Crystal & Space group & System & Theory & Remark & E$_{form}$ [eV] \\
\hline
SnSi3 & P3m1 & neutral Sn vacancy (site 2 of 3), 36-atom cell, Si-rich & PET-MAD-S 1.6 (machine-learned potential) & - & 3.6 \\
monoclinic LaZr$_2$CrN$_4$ & P2$_1$/m, No. 11 & La$_{\mathrm{Zr}}^{0}$, 32-atom supercell, elemental reference states & MS1 & doubtful: it includes the strain energy of another functional's geometry & 1.4 \\
trigonal SrLaCu$_2$As$_2$ & P$\bar{3}$m1, No. 164 & Xe$_{\mathrm{i}}^{0}$, 24-atom supercell, elemental reference states & r2SCAN+SOC & doubtful: it includes the strain energy of another functional's geometry & 7.1 \\
trigonal ordered NbSnS$_{3.5}$Se$_{0.5}$ & P3m1, No. 156 & S$_{\mathrm{Sn}}^{0}$ (site 2 of 2), 36-atom supercell, elemental reference states & PET-OMat-S (machine-learned potential) & doubtful: it includes the strain energy of another functional's geometry & 2.5 \\